InGaZnO4 (P2/m), Pt on Ga's site, Ga and Zn ordered in rows, charge +2, spin 1/2, about C1 symmetry; r²SCAN on HSE06 geometries; combined contribution of all gallium atoms to the net spin magnetisation 0.02 electrons; combined contribution of all indium atoms to the net spin magnetisation 0.00 electrons; combined contribution of all oxygen atoms to the net spin magnetisation 0.54 electrons; combined contribution of all platinum atoms to the net spin magnetisation 0.41 electrons; combined contribution of all zinc atoms to the net spin magnetisation 0.03 electrons
wurtzite gallium nitride, germanium dopant on a nitrogen site, charge state +1, S = 1, approximately C_3v symmetry; r²SCAN on HSE06 geometries; combined contribution of all gallium atoms to the net spin magnetisation 0.41 electrons; combined contribution of all germanium atoms to the net spin magnetisation 0.78 electrons; combined contribution of all nitrogen atoms to the net spin magnetisation 0.81 electrons